[PBEsol] t-zirconium oxide, -2.4% biaxial strain in (001), no Poisson relaxation: mean distance to the nearest neighbour = 2.058 Å, shortest distance from O to its first shell of neighbours = 2.058 Å, longest distance from O to its first shell of neighbours = 2.058 Å
[PBEsol] FeSb [Cmcm], -2.4% biaxial strain in the (001) plane, other dimensions held: mean distance to the nearest neighbour = 2.519 Å, shortest distance from Fe to its first shell of neighbours = 2.489 Å, longest distance from Fe to its first shell of neighbours = 2.550 Å
[rev-vdW-DF2] W2Mo2STe7 [Pm], +2% uniaxial strain along [100], other dimensions held: mean distance to the nearest neighbour = 2.658 Å, shortest distance from S to its first shell of neighbours = 2.418 Å, longest distance from S to its first shell of neighbours = 2.460 Å
[PBEsol] ScBa2BiO6 [P4/mmm], +4.5% biaxial strain in (001), no Poisson relaxation: mean distance to the nearest neighbour = 2.300 Å, shortest distance from O to its first shell of neighbours = 2.083 Å, longest distance from O to its first shell of neighbours = 2.200 Å
[PBE] HfSeTe, 2D form, ε_biax = +4.8% in plane: mean distance to the nearest neighbour = 2.794 Å, height between the outermost atoms = 3.165 Å, shortest distance from Se to its first shell of neighbours = 2.721 Å, longest distance from Se to its first shell of neighbours = 2.721 Å
[LDA] Hg3S2Se [P3m1], lattice fixed to that of Cd3S2Se: mean distance to the nearest neighbour = 2.505 Å, mean distance from the Hg site to its 4 nearest neighbours = 2.526 Å
[PBE] CdZnGa4O8 [C2/m], +1% biaxial strain in the (001) plane, other dimensions held: mean distance to the nearest neighbour = 1.974 Å, shortest distance from Zn to its first shell of neighbours = 2.123 Å, longest distance from Zn to its first shell of neighbours = 2.207 Å
[r2SCAN] CsLaBi2O7 [P4/mmm], lattice fixed to that of CsLaNb2O7: mean distance to the nearest neighbour = 2.192 Å, mean distance from the Bi site to its 5 nearest neighbours = 2.042 Å
[PBE] GeSi2O6 [C2], +1.5% [001] uniaxial strain, lateral dimensions fixed: mean distance to the nearest neighbour = 1.645 Å, shortest distance from Ge to its first shell of neighbours = 1.753 Å, longest distance from Ge to its first shell of neighbours = 1.756 Å
[PBEsol] ordered W0.5Mo0.5Si2 [P2], +1.6% biaxial strain in (010), no Poisson relaxation: mean distance to the nearest neighbour = 2.590 Å, shortest distance from Si to its first shell of neighbours = 2.584 Å, longest distance from Si to its first shell of neighbours = 2.709 Å
[PBE] ordered Ga0.5In0.5N [C2/m], lattice fixed to that of ScInN2: mean distance to the nearest neighbour = 2.117 Å, mean distance from the Ga site to its 6 nearest neighbours = 2.290 Å
[PBEsol] BaPbSn2O6 [P4/mmm], shear strain of +2.4% between the [100] and [001] directions: mean distance to the nearest neighbour = 2.211 Å, shortest distance from Ba to its first shell of neighbours = 2.897 Å, longest distance from Ba to its first shell of neighbours = 2.940 Å
[PBE+D3(BJ)] V3ZrSe6Te2 [Pm], lattice fixed to that of Hf3ZrSe6Te2: mean distance to the nearest neighbour = 2.576 Å, mean distance from the V site to its 6 nearest neighbours = 2.621 Å
[PBEsol] InAlO3, 2D form, lattice fixed to that of GaAlO3: mean distance to the nearest neighbour = 1.941 Å, height between the outermost atoms = 4.961 Å, mean distance from the In site to its 4 nearest neighbours = 2.017 Å
[PBE] ordered Na1.5Li1.5Bi [P3m1], lattice fixed to that of Na3Li3Sb2: mean distance to the nearest neighbour = 2.945 Å, mean distance from the Bi site to its 11 nearest neighbours = 3.146 Å
[LDA] Nb2WMo [P2/m], -3.6% biaxial strain in the (100) plane, other dimensions held: mean distance to the nearest neighbour = 2.649 Å, shortest distance from W to its first shell of neighbours = 2.657 Å, longest distance from W to its first shell of neighbours = 2.744 Å
[PBE+D3(BJ)] CdO (cadmium(II) oxide) [P3221], lattice fixed to that of HgO: mean distance to the nearest neighbour = 2.340 Å, mean distance from the Cd site to its 2 nearest neighbours = 2.340 Å
[PBEsol] FeCo2Ni [P2/m], lattice fixed to that of FeCo2Pd: mean distance to the nearest neighbour = 2.554 Å, mean distance from the Ni site to its 12 nearest neighbours = 2.565 Å
[r2SCAN] WTiO4 [I-4m2], +3% biaxial strain in (001), no Poisson relaxation: mean distance to the nearest neighbour = 2.017 Å, shortest distance from Ti to its first shell of neighbours = 2.019 Å, longest distance from Ti to its first shell of neighbours = 2.077 Å
[PBE] HfTiC2 [Pmmn], +2.25% biaxial strain in the (010) plane, other dimensions held: mean distance to the nearest neighbour = 2.251 Å, shortest distance from C to its first shell of neighbours = 2.238 Å, longest distance from C to its first shell of neighbours = 2.363 Å
[PBEsol] zinc blende gallium(III) arsenide [F-43m], shear strain of +3% between the [110] and [001] directions: mean distance to the nearest neighbour = 2.436 Å, shortest distance from As to its first shell of neighbours = 2.436 Å, longest distance from As to its first shell of neighbours = 2.467 Å
[PBE+D3(BJ)] ordered MoS0.25Se1.25Te0.5 [P3m1], +1.6% biaxial strain in (0001), no Poisson relaxation: mean distance to the nearest neighbour = 2.551 Å, shortest distance from Mo to its first shell of neighbours = 2.432 Å, longest distance from Mo to its first shell of neighbours = 2.711 Å
[r2SCAN] TaNb3C4 [R-3m], on the lattice of TaNb3N4: mean distance to the nearest neighbour = 2.200 Å, mean distance from the C site to its 6 nearest neighbours = 2.205 Å
[PBEsol] ordered In0.4Al0.6P0.6As0.4 [R3m], +2.4% biaxial strain in (0001), no Poisson relaxation: mean distance to the nearest neighbour = 2.441 Å, shortest distance from As to its first shell of neighbours = 2.514 Å, longest distance from As to its first shell of neighbours = 2.656 Å